Simulation summary

P2 S3 in Pnma was studied in PET-OMAD-S+D3(BJ) (machine-learned potential), where its Hill-averaged shear modulus GH equals 21.01 GPa, its VRH Young's modulus equals 51.11 GPa and its ν_VRH equals 0.216.

Co3 Ga4 Mn1 in P4/mmm was studied in PET-OMat-S (machine-learned potential), where its Hill-averaged shear modulus GH equals 64.99 GPa, its VRH Young's modulus equals 170.1 GPa, its c11 equals 234.9 GPa, its c12 equals 92.03 GPa, its c13 equals 127.9 GPa and its c33 equals 170.9 GPa.

Co1 In1 Mn2 N1 in P4/mmm was studied in SevenNet-l3i5 (machine-learned potential), where its Hill-averaged shear modulus GH equals 56.66 GPa, its VRH Young's modulus equals 152.9 GPa, its c11 equals 328.8 GPa, its c12 equals 164.5 GPa, its c13 equals 72.37 GPa and its c33 equals 276.0 GPa.

Within MACE-MPA-0 (machine-learned potential), Y4CuO7 in C2/m is found to have a Hill-averaged shear modulus GH of 46.46 GPa, a VRH Young's modulus of 125.2 GPa, a ν_VRH of 0.347, a vL (polycrystal) of 5.999 km/s, a vt (polycrystal) of 2.900 km/s and an elastic-constant Debye temperature TD of 409.5 K.